Calculated properties

crystal & space group & system & theory & lowest optical phonon at the zone centre (negative if imaginary) [cm⁻¹] \\
\hline
hafnium ditelluride & P$\bar{3}$m1 & lattice fixed to that of PdTe$_{2}$ & optB88-vdW & 133.8 \\
SnInLa$_{4}$Si$_{4}$ & P4/m & - & SevenNet-0 (machine-learned potential) & 48.97 \\